With r²SCAN, we obtain for interstitial O in monoclinic ZrO2 in P21/c (charge 0, at a 3-fold site of O, C1 symmetry, atom: the defect's O, with 1 O and 3 Zr as neighbours) a highest local vibrational mode (LVM) frequency with only this atom allowed to move of 680 cm⁻¹, a single-atom vibrational frequency along the axis of intermediate stiffness with all other atoms frozen of 410 cm⁻¹ and an Einstein-oscillator wavenumber ν̃_E for one atom vibrating along its axis of smallest force constant in an otherwise rigid lattice of 283 cm⁻¹.
Calculations on B on Si's site next to interstitial C in diamond cubic Si in Fd-3m (charge +1, C3v symmetry, atom: the defect's C, with 1 B and 3 Si as neighbours) with r²SCAN (remark: the structure may be metastable in r2SCAN) yield a highest local vibrational mode (LVM) frequency with only this atom allowed to move of 968 cm⁻¹, a single-atom vibrational frequency along the axis of intermediate stiffness with all other atoms frozen of 457 cm⁻¹ and an Einstein-oscillator wavenumber ν̃_E for one atom vibrating along its axis of smallest force constant in an otherwise rigid lattice of 442 cm⁻¹.
Calculations on a pair made of H at an interstitial site and H at an interstitial site in cubic boron monoarsenide (charge 0, C3v symmetry, atom: the defect's H nearest to B, with 1 B as neighbours) with r²SCAN (remark: the cell may be too small) yield a highest local vibrational mode (LVM) frequency with only this atom allowed to move of 2531 cm⁻¹, a single-atom vibrational frequency along the axis of intermediate stiffness with all other atoms frozen of 1132 cm⁻¹ and an Einstein-oscillator wavenumber ν̃_E for one atom vibrating along its axis of smallest force constant in an otherwise rigid lattice of 1131 cm⁻¹.
With RPBE at r2SCAN's lattice, we obtain for a pair made of a Si antisite on the C site and O at an interstitial site in 4H-carborundum in P6_3mc (4H polytype, charge -2, Cs symmetry, atom: the defect's O, with 3 Si as neighbours) a highest local vibrational mode (LVM) frequency with only this atom allowed to move of 656 cm⁻¹.
Calculations on H at an interstitial site in hafnium(IV) silicate in I4_1/amd (charge -1, C2h symmetry, atom: the defect's H, with 2 Si as neighbours) with r²SCAN yield a highest local vibrational mode (LVM) frequency with only this atom allowed to move of 2175 cm⁻¹, a single-atom vibrational frequency along the axis of intermediate stiffness with all other atoms frozen of 1429 cm⁻¹ and an Einstein-oscillator wavenumber ν̃_E for one atom vibrating along its axis of smallest force constant in an otherwise rigid lattice of 967 cm⁻¹.
Calculations on a pair made of an Al-on-Si substitution and a Ga-on-Si substitution in quartz (silicon(IV) oxide) in P3_221 (charge -1, C1 symmetry, atom: the defect's Al, with 4 O as neighbours) with r²SCAN yield a highest local vibrational mode (LVM) frequency with only this atom allowed to move of 618 cm⁻¹, a single-atom vibrational frequency along the axis of intermediate stiffness with all other atoms frozen of 568 cm⁻¹ and an Einstein-oscillator wavenumber ν̃_E for one atom vibrating along its axis of smallest force constant in an otherwise rigid lattice of 429 cm⁻¹.
Calculations on a P-on-O substitution in indium gallium zinc oxide in P2/m (Ga and Zn ordered in rows, charge -1, Cs symmetry, atom: the defect's P, with 1 Zn and 3 In as neighbours) with PBEsol at r2SCAN's lattice (remark: the structure may be metastable in r2SCAN) yield a highest local vibrational mode (LVM) frequency with only this atom allowed to move of 477 cm⁻¹.
Calculations on C on O's site next to Ca on Ga's site in β-Ga2O3 in C2/m (charge 0, at a 6-fold site of Ga and a 3-fold site of O, C1 symmetry, atom: the defect's C, with 1 O, 2 Ga and 1 Ca as neighbours) with r²SCAN yield a highest local vibrational mode (LVM) frequency with only this atom allowed to move of 823 cm⁻¹, a single-atom vibrational frequency along the axis of intermediate stiffness with all other atoms frozen of 746 cm⁻¹ and an Einstein-oscillator wavenumber ν̃_E for one atom vibrating along its axis of smallest force constant in an otherwise rigid lattice of 431 cm⁻¹.